Computed values

Compound, Symmetry, System, Functional, Remark, Result
an adlayer of AlCl on Al-terminated Ni2Al3(10-11), -, 1.21 nm² cell, rev-vdW-DF2, -, work function (0.8 per nm²) 4.76 eV; mean Bader charge per adsorbate (0.8 per nm²) -0.21 e; work function (5.8 per nm²) 5.22 eV; mean Bader charge per adsorbate (5.8 per nm²) -0.26 e; work function (8.3 per nm²) 5.08 eV; mean Bader charge per adsorbate (8.3 per nm²) -0.19 e
Ir adatoms on Ir(100), -, 1.19 nm² surface supercell, rev-vdW-DF2, lies above a mixture of thinner and denser layers in rev-vdW-DF2, work function (2.5 per nm²) 5.41 eV; mean Bader charge per adsorbate (2.5 per nm²) -0.09 e; work function (5.0 per nm²) 5.46 eV; mean Bader charge per adsorbate (5.0 per nm²) -0.08 e; work function (7.6 per nm²) 5.48 eV; mean Bader charge per adsorbate (7.6 per nm²) -0.08 e
layer of Cl adatoms on the (100) surface of Rh, -, 1.16 nm² surface supercell, rev-vdW-DF2, -, work function (0.9 per nm²) 5.31 eV; mean Bader charge per adsorbate (0.9 per nm²) -0.39 e; work function (3.4 per nm²) 5.10 eV; mean Bader charge per adsorbate (3.4 per nm²) -0.39 e; work function (5.2 per nm²) 5.30 eV; mean Bader charge per adsorbate (5.2 per nm²) -0.39 e
tungsten carbide, #187, "free-standing 1.86 nm diameter [2-1-10] nanowire, 76 atoms/cell, cell formula W38C38", r2SCAN meta-GGA, "this method missed its lab check on elements' work functions; magnetic here, unlike the bulk, perhaps spuriously", work function 4.82 eV
Pd2Al3 intermetallic, #164, "free-standing 1.05 nm thick (11-20) film, number of atomic layers N = 5", r2SCAN meta-GGA, this method missed its lab check on elements' work functions, work function 4.80 eV
"O adsorbed on clean ZrN(100), coverage 2.4 nm⁻²", -, surface unit cell of 0.84 nm², RPBE//r2SCAN+rVV10, "a rebuilt layer, which a real surface needn't reach", work function 3.17 eV; change in work function from the unmodified surface 1.04 eV
palladium monosilicide, #62, "free-standing 1.36 nm diameter [010] nanowire, 34 atoms/cell, cell formula Pd17Si17", r2SCAN meta-GGA, this method missed its lab check on elements' work functions, work function 4.83 eV
"Au(100) surface carrying 11.9 adsorbed fluorine atoms per nm², with no termination before adsorption", -, surface unit cell of 1.34 nm², r2SCAN+rVV10, "a rebuilt layer, which a real surface needn't reach; this method missed its lab check on level shifts", work function 6.81 eV; change in work function from the unmodified surface 1.69 eV
Co, P63/mmc, "free-standing 1.19 nm thick (0001) film, 6 atomic layers, with 9.6 N atoms/nm² adsorbed in an ordered layer on the top face", r2SCAN on rescaled PBEsol geometries, this method missed its lab check on elements' work functions, work function (mean of the top and bottom faces) 5.58 eV
rearranged bare-surface C54-TiSi2(001) with 15.3 Br atoms per nm² adsorbed, -, surface unit cell of 1.57 nm², rev-vdW-DF2//r2SCAN+rVV10, "a lower structure may exist; a rebuilt layer, which a real surface needn't reach; r2SCAN+rVV10's magnetism here may be an artefact", work function 4.84 eV; change in work function from the unmodified surface 0.26 eV
titanium, #194, "free-standing 1.78 nm thick (10-11) film, 16 atomic layers, Ti termination top and bottom, bulk-truncated d_12 = 0.37 Å", RPBE on rescaled r2SCAN geometries, this method missed its lab check on elements' work functions, work function 3.91 eV
molybdenum phosphide, #187, "free-standing 3.02 nm thick (0001) film, 19 atomic planes, Mo termination on each side, ordered H adsorption on the top surface at 5.5 atoms nm⁻²", PBEsol on rescaled r2SCAN geometries, this method missed its lab check on elements' work functions, work function (mean of the top and bottom faces) 4.24 eV
copper, #225, "free-standing 3.1 nm thick (111) film, slab of 15 atomic layers, ordered O adlayer (9 atoms/nm²) on the top surface", PBEsol on rescaled r2SCAN geometries, this method missed its lab check on elements' work functions, work function (mean of the top and bottom faces) 5.74 eV
ditantalum nitride, #164, "free-standing 2.45 nm thick (0001) film, 15-atomic-layer slab, Ta-terminated on both sides, unrelaxed spacing of 1.26 Å to the subsurface N layer", r2SCAN meta-GGA, this method missed its lab check on elements' work functions, work function 4.93 eV
purple plague, #225, "free-standing 1.07 nm diameter [110] nanowire, 21 atoms/cell, cell formula Al14Au7", RPBE on rescaled r2SCAN geometries, this method missed its lab check on elements' work functions; partly reconstructed from the ideal cut, work function 4.12 eV
ScAl intermetallic, #221, "free-standing 0.84 nm thick (100) film, 5 atomic layers, symmetric Al termination", RPBE on rescaled r2SCAN geometries, this method missed its lab check on elements' work functions, work function 3.76 eV